We ran DFT-HSE06 on a native Si interstitial in diamond cubic Si (Fd-3m) (charge +1, spin 1/2, about C3v symmetry, nucleus: Si with 5 Si at 2.35 to 2.52 Å, 2.52 Å from the atom with the most spin, mean of 3 alike) (remark: this charge is never the stable one) and found that its integrated spin magnetization in the atom's Voronoi volume is 0.033 electrons, its p contribution to the site's PAW-sphere spin magnetisation is -0.003 electrons and its d contribution to the site's PAW-sphere spin magnetisation is 0.007 electrons.